First-principles data

With DFT (r2SCAN), we obtain for Ba3Al2In4 [C2/m, no. 12] (at 1.5 GPa) a cell length a of 12.19 Å, a b-axis length of 4.976 Å, a lattice parameter c of 9.599 Å, a D_calc of 5.469 g cm⁻³, a mean nearest-neighbor separation of 3.033 Å and a shortest Al–neighbor distance in the first coordination shell of 2.772 Å.